Simulation summary

C18H16O4S2 [No. 2] by r2SCAN+rVV10 shifted to the HSE06 gap → direct contribution to the absorption coefficient at 589 nm 1.7 per μm
BiSb3Te6 [No. 166], hole carriers by r2SCAN+SOC (remark: The undoped crystal's own electrons and holes change the coefficient by 10 μV/K or more up to 10¹⁸ per cm³ at 300 K, up to 10¹⁹ at 600 K and up to 10²⁰ at 900 K, and the second set's often at heavier doping and lower temperature too. Those values hang on the gap, and on giving electrons and holes the same relaxation time. r2SCAN usually makes a gap too narrow. HSE06 gives these bands a gap of 0.14 eV) → Seebeck coefficient α for a doping density of 1e+18/cm³ at 900 K 49 uV/K
Tb2Mg [No. 139] by DFT-r2SCAN → formation energy from the elements -0.06 eV/atom
FeOCl [Pmmn] by r2SCAN+SOC → iron orbital moment m_orb for S ∥ a 0.021 μ_B, Fe orbital moment for magnetization along [0 1 −0.77] 0.020 μ_B, Cl orbital moment for magnetization along [0 1 −0.77] 0.004 μ_B